{"formula": "SnSiGe2", "sg": "R3m, rhombohedral", "case": "at a pressure of 1 GPa", "xc": "GFN1-xTB (tight binding)", "V/N [A^3/atom]": 25}
{"formula": "MgCdS2", "sg": "R3m, rhombohedral", "case": "at a pressure of 1.5 GPa", "xc": "PET-MAD-S 1.6+D3(BJ) (machine-learned potential)", "V/N [A^3/atom]": 23}